Simulation summary

r2SCAN+rVV10 gives gallium-doped Hf0.5Zr0.5O2, monoclinic P21/c polymorph, 6.25% cation-site substitution, 1.56% of O sites vacant as compensation (-3% biaxial strain relative to the polar phase's (001) plane, lowest-energy orientation for this phase, one Hf15Zr15Ga2O63 SQS cell) (remark: not checked against measurements) an energy relative to the polar o-phase (Pca2_1) film of -31.1 meV per formula unit. r2SCAN+rVV10 gives HfO2 in the polar orthorhombic Pca2_1 phase (coherent with the (011) plane of the polar phase at +3% biaxial strain, in its own most stable orientation) (remark: not checked against measurements) an energy relative to the polar o-phase (Pca2_1) film of 0.0 meV per formula unit. LDA gives Ca-doped polar orthorhombic HfO2 (Pca2₁) with Ca on 3.12% of cation sites and charge-compensating vacancies on 1.56% of O sites (0% biaxial strain relative to the polar phase's (001) plane, lowest-energy orientation for this phase, one Hf31CaO63 SQS cell) (remark: not checked against measurements) an energy relative to the polar o-phase (Pca2_1) film of 0.0 meV per formula unit. r2SCAN+rVV10 gives calcium-doped Hf0.5Zr0.5O2, monoclinic P21/c polymorph, 3.12% cation-site substitution, 1.56% of O sites vacant as compensation (0% biaxial strain relative to the polar phase's (111) plane, lowest-energy orientation for this phase, one Zr16Hf15CaO63 SQS cell) (remark: not checked against measurements; the monoclinic phase is strongly distorted) an energy relative to the polar o-phase (Pca2_1) film of 49.1 meV per formula unit. PBEsol gives magnesium-doped HfO2, monoclinic P21/c polymorph, 3.12% cation-site substitution, 1.56% of O sites vacant as compensation (-1% biaxial strain relative to the polar phase's (001) plane, lowest-energy orientation for this phase, one Hf31MgO63 SQS cell) (remark: not checked against measurements) an energy relative to the polar o-phase (Pca2_1) film of -49.8 meV per formula unit. r2SCAN+rVV10 predicts that monoclinic (P21/c) Hf0.5Zr0.5O2 with Al on 6.25% of the cation sites and compensating vacancies on 1.56% of the O sites (clamped to the polar phase's (001) plane at -3% biaxial strain, in its own lowest orientation, one quasi-random Hf15Zr15Al2O63 cell) (remark: not checked against measurements) has an energy relative to the polar o-phase (Pca2_1) film of -28.2 meV per formula unit. r2SCAN gives antipolar orthorhombic Pbca ZrO2 with a silicon cation fraction of 6.25% (0% biaxial strain relative to the polar phase's (111) plane, lowest-energy orientation for this phase, one Zr30Si2O64 SQS cell) (remark: not checked against measurements) an energy relative to the polar o-phase (Pca2_1) film of 36.1 meV per formula unit. r2SCAN predicts that Y-doped polar orthorhombic ZrO2 (Pca2₁) with Y on 6.25% of cation sites and charge-compensating vacancies on 1.56% of O sites (-1% biaxial strain relative to the polar phase's (111) plane, lowest-energy orientation for this phase, one Zr30Y2O63 SQS cell) (remark: not checked against measurements) has an energy relative to the polar o-phase (Pca2_1) film of -0.2 meV per formula unit.